## tetragonal B2PAs (I-42d), uniaxially strained by -4.5% along [110], zero transverse strain
r²SCAN results
remark: doubtful
mean high-frequency relative permittivity: 9.113
zero-frequency electronic refractive index (directional average): 3.019

## BaAg2SiS4 (I222)
PBEsol results
remark: doubtful
mean high-frequency relative permittivity: 6.733
zero-frequency electronic refractive index (directional average): 2.595